{"formula": "cubic diamond (C)", "case": "substitutional Bi dopant (Bi_C), defect charge +1, carrier-phonon scattering not included", "xc": "HSE06 (partly with r2SCAN force constants) + T-matrix and Boltzmann transport", "remark": "the same calculation in r2SCAN missed its lab check on dopants that give free carriers; from a small supercell, whose images affect the defect strongly", "κ_ph (T = 300 K, n_def = 1 × 10¹⁷ cm⁻³) [W/(m K)]": 2570, "300 K lattice thermal conductivity at a defect density of 1E18 cm-3 [W/(m K)]": 2330, "phonon thermal conductivity at room temperature and a defect density of 1 × 10¹⁹ cm⁻³ [W/(m K)]": 1500, "lattice thermal conductivity at room temperature for a defect concentration of 1 × 10²⁰ cm⁻³ [W/(m K)]": 439}
{"formula": "rutile GeO2", "sg": "P42/mnm", "case": "Ga on Ge's site, charge -1, no free-carrier scattering, 1e20 defects/cm³, averaged over directions", "xc": "r2SCAN + T-matrix and Boltzmann transport", "remark": "this method missed its lab check on dopants that give free carriers; the defect's scattering is probably a little low", "lattice thermal conductivity at room temperature with a boundary scattering length of 20 nm [W/(m K)]": 14.8, "lattice thermal conductivity at room temperature with a boundary scattering length of 100 nm [W/(m K)]": 27.2, "lattice thermal conductivity at room temperature with a boundary scattering length of 1000 nm [W/(m K)]": 42.0}
{"formula": "3C-SiC", "case": "Nb atom occupying a C lattice site (Nb_C), q = +3, Nb relaxed into a vacancy–Nb_i-like complex, phonon–electron scattering omitted, n_def = 1 × 10^20 cm^-3", "xc": "HSE06 (partly with r2SCAN force constants) + T-matrix and Boltzmann transport", "remark": "the same calculation in r2SCAN missed its lab check on dopants that give free carriers; the defect's scattering is probably a little low; may not be converged in the phonon mesh", "lattice thermal conductivity at room temperature with a boundary scattering length of 20 nm [W/(m K)]": 24.0, "lattice thermal conductivity at room temperature with a boundary scattering length of 100 nm [W/(m K)]": 42.6, "lattice thermal conductivity at room temperature with a boundary scattering length of 1000 nm [W/(m K)]": 64.4}
{"formula": "zinc blende BAs", "case": "F atom occupying an As lattice site (F_As), charge state 0, optimized geometry with off-center F, 1E20 defects/cc", "xc": "HSE06 (partly with r2SCAN force constants) + T-matrix and Boltzmann transport", "remark": "the same calculation in r2SCAN missed its lab check; from a small supercell, whose images affect the defect strongly", "lattice thermal conductivity at room temperature with a boundary scattering length of 20 nm [W/(m K)]": 16.0, "lattice thermal conductivity at room temperature with a boundary scattering length of 100 nm [W/(m K)]": 33.4, "lattice thermal conductivity at room temperature with a boundary scattering length of 1000 nm [W/(m K)]": 52.8}
{"formula": "zinc-blende BP", "sg": "F-43m", "case": "Cr on B's site, neutral, 3 unpaired electrons, 1e20 defects/cm³", "xc": "HSE06 (partly with r2SCAN force constants) + T-matrix and Boltzmann transport", "remark": "the same calculation in r2SCAN missed its lab check; leaves out scattering by the defect's spin or reorientation; rough, as its electronic state depends on the k-points; rough, as an atom is too loosely held to be harmonic", "lattice thermal conductivity at room temperature with a boundary scattering length of 20 nm [W/(m K)]": 24.8, "lattice thermal conductivity at room temperature with a boundary scattering length of 100 nm [W/(m K)]": 49.9, "lattice thermal conductivity at room temperature with a boundary scattering length of 1000 nm [W/(m K)]": 72.5}
{"formula": "bixbyite In2O3", "sg": "Ia-3", "case": "Ta on In's site, C2-symmetric In site, charge +2, no free-carrier scattering, 1e20 defects/cm³", "xc": "PBEsol (partly with r2SCAN force constants) + T-matrix and Boltzmann transport", "remark": "the same calculation in r2SCAN missed its lab check on dopants that give free carriers; the defect's scattering is probably a little low", "lattice thermal conductivity at room temperature with a boundary scattering length of 20 nm [W/(m K)]": 3.30, "lattice thermal conductivity at room temperature with a boundary scattering length of 100 nm [W/(m K)]": 5.41, "lattice thermal conductivity at room temperature with a boundary scattering length of 1000 nm [W/(m K)]": 9.07}
{"formula": "BN", "sg": "F-43m", "case": "P on B's site, charge +1, 1 unpaired electron, no free-carrier scattering, 1e20 defects/cm³", "xc": "HSE06 (partly with r2SCAN force constants) + T-matrix and Boltzmann transport", "remark": "the same calculation in r2SCAN missed its lab check on dopants that give free carriers; the defect's scattering is probably a little low; leaves out scattering by the defect's spin or reorientation", "lattice thermal conductivity at room temperature with a boundary scattering length of 20 nm [W/(m K)]": 57.8, "lattice thermal conductivity at room temperature with a boundary scattering length of 100 nm [W/(m K)]": 145, "lattice thermal conductivity at room temperature with a boundary scattering length of 1000 nm [W/(m K)]": 294}
{"formula": "alpha-BeO", "case": "Zn atom occupying a Be lattice site (Zn_Be), neutral defects, 1 × 10²⁰ cm⁻³, directionally averaged", "xc": "PBEsol (partly with r2SCAN force constants) + T-matrix and Boltzmann transport", "remark": "the same calculation in r2SCAN missed its lab check", "κ_lat at room temperature with the defects modeled as pure mass disorder [W/(m K)]": 194, "κ_lat at room temperature with the defect modeled as a pure force-constant perturbation [W/(m K)]": 242}
{"formula": "zinc blende GaSb", "case": "Zn atom occupying a Ga lattice site (Zn_Ga), defect charge -1, carrier-phonon scattering not included", "xc": "r2SCAN + T-matrix and Boltzmann transport", "remark": "this method missed its lab check on dopants that give free carriers; the defect's scattering is probably a little low", "κ_ph (T = 300 K, n_def = 1 × 10¹⁷ cm⁻³) [W/(m K)]": 36.2, "300 K lattice thermal conductivity at a defect density of 1E18 cm-3 [W/(m K)]": 36.2, "phonon thermal conductivity at room temperature and a defect density of 1 × 10¹⁹ cm⁻³ [W/(m K)]": 35.9, "lattice thermal conductivity at room temperature for a defect concentration of 1 × 10²⁰ cm⁻³ [W/(m K)]": 33.1, "phononic thermal conductivity at room temperature with 1 × 10²¹ defects per cubic centimetre [W/(m K)]": 22.2}
{"formula": "β-Ga₂O₃", "sg": "C2/m", "case": "Li interstitial (Liᵢ), defect charge +1, conc. 1E20 cm-3, w/o free-carrier scattering, directional avg.", "xc": "r2SCAN + T-matrix and Boltzmann transport", "remark": "this method missed its lab check on dopants that give free carriers; the defect's scattering is probably a little low", "lattice thermal conductivity at room temperature with a boundary scattering length of 20 nm [W/(m K)]": 5.53, "lattice thermal conductivity at room temperature with a boundary scattering length of 100 nm [W/(m K)]": 8.79, "lattice thermal conductivity at room temperature with a boundary scattering length of 1000 nm [W/(m K)]": 13.3}
{"formula": "w-AlN", "case": "Ca atom occupying an Al lattice site (Ca_Al), defects of charge -1 at 1 × 10²⁰ cm⁻³, no scattering by free electrons or holes", "xc": "HSE06 (partly with r2SCAN force constants) + T-matrix and Boltzmann transport", "remark": "the same calculation in r2SCAN missed its lab check on dopants that give free carriers; the defect's scattering is probably a little low", "κ_L (⊥ c, 300 K) [W/(m K)]": 164, "lattice contribution to the thermal conductivity in the c direction at room temperature [W/(m K)]": 155}
{"formula": "diamond cubic Si", "sg": "Fd-3m", "case": "Ta on Si's site, charge -1, 2 unpaired electrons, no free-carrier scattering", "xc": "PBEsol (partly with r2SCAN force constants) + T-matrix and Boltzmann transport", "remark": "the same calculation in r2SCAN missed its lab check on dopants that give free carriers; leaves out scattering by the defect's spin or reorientation; rough, as it's largely extrapolated to long waves; from a small supercell, whose images affect the defect strongly", "phononic thermal conductivity at room temperature with 1 × 10²¹ defects per cubic centimetre [W/(m K)]": 13.5}